DFT results

Compound	Symmetry	System	Theory	Remark	Average volume per atom [Å^3/atom]
AgHS	No. 39	biaxially strained by +0.75% in the (100) plane	LDA	doubtful: it relaxed to a cell whose proportions differ from the given one's by over 8%	16.7